Simulation summary

non-crystalline InGaZnO4, Zn atom (bonded to 4 O; 2.47 Å from the defect) at interstitial H (charge -1; as H on metal; nearest metals Zn at 1.6 Å, In at 2.0 Å, Zn at 2.5 Å, Zn at 2.5 Å and Ga at 3.0 Å); HSE06 on r2SCAN geometries (remark: such values missed their lab check; a learned potential made the glass; usually not the lowest form at this charge); zinc-67 quadrupolar coupling C_Q 18.8 MHz